ordered Hf₀.₂₅Ti₀.₇₅O₂ (Cmmm) was studied in WC, where its calculated largest energy gap near the Fermi level equals 1.912 eV and its calculated energy of the lowest unoccupied state relative to the highest occupied state equals 1.912 eV.

Within B3LYP, a neutral vacancy on the Ga sublattice (V_Ga) (site 4 of 5) in InGa₅N₆ (P1) (24-atom supercell) (remark: doubtful: the moment doesn't fit the electron count, so bands are partly filled on this k-mesh) is found to have a calculated largest energy gap near the Fermi level of 0.561 eV, a calculated energy of the lowest unoccupied state relative to the highest occupied state of 0.000 eV, a total spin moment per cell of 2 Bohr magnetons and a largest local magnetic moment (spin contribution) of 0.568 Bohr magnetons.

Within PBEsol, a neutral vacancy on the O sublattice (V_O) (site 1 of 2) in BaO₂ (Pnma) (24-atom supercell) is found to have a calculated largest energy gap near the Fermi level of 3.277 eV and a calculated energy of the lowest unoccupied state relative to the highest occupied state of 3.277 eV.

Nb at the Ti position (Nb_Ti) (site 2 of 2) in orthorhombic La₂Ti₂O₇ (Cmc2₁) (1/8 substitution) was studied in r²SCAN, where its calculated largest energy gap near the Fermi level equals 2.965 eV and its calculated energy of the lowest unoccupied state relative to the highest occupied state equals 0.000 eV. Experiment gives undoped La2Ti2O7 (monoclinic perovskite, P21) a band gap of 3.8 eV.

An isolated sheet of ordered PtSe₀.₂₅S₁.₇₅ was studied in HSE06, where its calculated largest energy gap near the Fermi level equals 2.493 eV and its calculated energy of the lowest unoccupied state relative to the highest occupied state equals 2.493 eV.

A neutral Al vacancy (site 2 of 5) in GaAl5P3As3 (P3m1) (48-atom cell) was studied in HSE06 (remark: doubtful: the moment doesn't fit the electron count, so bands are partly filled on this k-mesh), where its calculated largest energy gap near the Fermi level equals 0.517 eV, its calculated energy of the lowest unoccupied state relative to the highest occupied state equals 0.000 eV, its total spin moment per cell equals 1.999 Bohr magnetons and its largest local magnetic moment (spin contribution) equals 0.232 Bohr magnetons.

Within PBE+D3, BaAu₂O₄ (I4₁/a) is found to have a calculated largest energy gap near the Fermi level of 1.602 eV and a calculated energy of the lowest unoccupied state relative to the highest occupied state of 1.602 eV.

Within PBE+D3, RbKSe₃ (P1) is found to have a calculated largest energy gap near the Fermi level of 0.690 eV and a calculated energy of the lowest unoccupied state relative to the highest occupied state of 0.690 eV.